compound; symmetry; theory; remark; theoretical band gap [eV]
Ba3Tm2O6; R-3c; HSE06 hybrid DFT; 4f levels left out; 5.01
Rb2PaF7; C2/c; r2SCAN meta-GGA; -; 4.68
Li9MoTc7O32; Amm2; r2SCAN meta-GGA; -; 2.85
potassium thallium selenide (K2Tl8Se5); C2, #5; r2SCAN+rVV10; -; 0.46
VPoCl6; P-31m, #162; r2SCAN+U; -; 1.92
S2OF6C; P1, #1; HSE06 hybrid DFT; -; 4.66
KMg4As2P; R-3m; HSE06 hybrid DFT; -; 1.52
EuYb2P2; P-3m1; r2SCAN meta-GGA; -; 0.00